DFT results

reduced-density amorphous InGaZnO4 (ρ = 4.75 g cm⁻³), H atom (of a hydroxyl; nearest O at 0.965 and 2.81 Å; its O has Zn at 1.90 Å (which has 4 O), In at 2.42 Å (5 O)) at interstitial H (charge -1; as a hydroxyl; nearest metals Zn at 2.5 Å, In at 2.9 Å, Ga at 3.3 Å, Ga at 3.4 Å and Zn at 3.6 Å) / r2SCAN meta-GGA (remark: such values missed their lab check, which had only other elements; a learned potential made the glass; it may ionize in a larger cell; metals trap two of the electrons, and in HSE06 such forms are almost never as stable as charge +1) / NQCC C_Q for ²H: 0.309 MHz / EFG tensor asymmetry: 0.04